{"formula": "MnCo2Ge", "sg": "Fm-3m", "case": "-1.5% biaxial strain in the (001) plane", "xc": "r²SCAN+rVV10", "average volume per atom [Å³ per atom]": 11}
{"formula": "YOs2GeAs", "sg": "I4mm", "xc": "DFT (r2SCAN)", "lowest optical phonon frequency at Γ (imaginary shown as negative) [1/cm]": 106.7}
{"formula": "Zn2AlNO2", "sg": "Cmc21", "xc": "sX-LDA", "calculated E_g [eV]": 3.1}
{"formula": "Cr2Se3S", "sg": "Cm", "xc": "r²SCAN+rVV10", "remark": "doubtful: it relaxed to a cell whose proportions differ from the given one's by over 8%", "VRH shear modulus G [GPa]": 20.99, "Hill-averaged Young's modulus [GPa]": 53.75, "ω_max(Γ) of the simulation cell [1/cm]": 357.9, "highest spin moment of any atom [μ_B]": 2.482, "alloy formation enthalpy from the P63/mmc parent compounds CrS2 and CrSe2 [meV atom⁻¹]": -50.63, "Voigt-Reuss-Hill Poisson ratio ν_VRH": 0.280}
{"formula": "V4W", "sg": "I4/m", "xc": "DFT (r2SCAN)", "average volume per atom [Å³ per atom]": 14}
{"formula": "In4AlP4As", "sg": "Imm2", "case": "+3% biaxial strain in the (010) plane", "xc": "DFT-PBEsol", "remark": "without LO-TO splitting", "top zone-centre optical mode [1/cm]": 372}
{"formula": "Ge7Sn3", "sg": "Imm2", "xc": "DFT (LDA)", "density of electronic states g(E) within roughly 0.2 eV on either side of the Fermi level [states/eV per atom]": 0.043}
{"formula": "BaCaZn", "sg": "P4/nmm", "xc": "PET-OMAD-S (machine-learned potential)", "VRH shear modulus G [GPa]": 12.19, "Hill-averaged Young's modulus [GPa]": 29.91, "elastic constant C11 [GPa]": 38.74, "elastic constant C12 [GPa]": 8.39, "elastic constant C13 [GPa]": 11.51, "elastic constant C33 [GPa]": 25.83}